First-principles data

HSE06 ΔSCF on r²SCAN geometries predicts that Ag$_{\mathrm{In}}$ in zinc-blende indium(III) phosphide (#216) (charge -2, atom: P with 1 Ag at 2.47 Å and 3 In at 2.52 Å, 2.5 Å from the defect) (remark: such values missed their lab check, which had only other elements; one k-point can split like atoms by about 0.3 eV) has a binding-energy shift of the P 2p photoemission peak from its position in the defect-free material of -0.89 eV.